Computed values

At the DFT (r2SCAN) level, Ti5VC3 [#12] shows a ratio of the second-greatest to the greatest of the three principal plasma energies of 0.85, a share of sunlight that a flat surface absorbs of 47 %, a transmittance of daylight through a film 10 nm thick of 29 %, a plasmonic quality −ε1/ε2 at 633 nm of 0.00, a reflectance at 633 nm of 50 % and a contrast of the reflectance between polarisations at 633 nm of 7 points.

At the DFT (r2SCAN) level, Pd5Se8 [#216] shows a shear modulus of 14 GPa and a Young's modulus of 38 GPa.

According to linear response in r²SCAN, NaSc2S3 [#194] has an electron-phonon coupling λ of 0.37.

According to DD-r²SCANH with spin-orbit coupling, GeSi7 [#215] has an excess of the least direct gap over the band gap by DD-r2SCANH of 0.00 eV.